Computed values

With PBEsol, we obtain for orthorhombic Al2 Pt1 Rh1 in Cmmm a Poisson's ratio (Hill average) of 0.341, a longitudinal speed of sound in a polycrystal of 5.369 km/s, a transverse speed of sound in a polycrystal of 2.639 km/s and an elastic Debye temperature of 368.4 K.
With PBEsol, we obtain for tetragonal Ga6 Hf1 Mg1 in P4/mmm a resistivity at 300 K of 19.5 μΩ cm.
Calculations on monoclinic Cs2 Pb2 S2 Se2 Sr1 in C2/m with DD-PBE0 yield a computed band gap of 2.42 eV.
Calculations on tetragonal Bi3 I1 O4 in P4/mmm with LDA yield a lowest optical phonon at the zone centre (negative if imaginary) of 58.45 cm⁻¹, a mean electronic relative permittivity of 7.644, a long-wavelength refractive index (mean over directions) of 2.765 and a birefringence (extraordinary less ordinary index) of -0.232.